DFT results

Calculations on a regular Hf–O bond near the a-HfO₂/monolayer WSe₂ interface (2.4 Å into the amorphous HfO2 from interface 1, total charge 0, reaction: Hf-O + HF → Hf-F + H-O) with HISS (remark: one path at one site in one model; not checked against measurements) yield an initial-state energy, E_IS, with the lone neutral site and HF in the gas phase as the energy zero of -0.40 eV, a relative energy of the transition state (zero: separated neutral site and HF gas molecule) of 0.69 eV and an energy of the reaction-path end point relative to the neutral site and HF at infinite separation of -0.70 eV.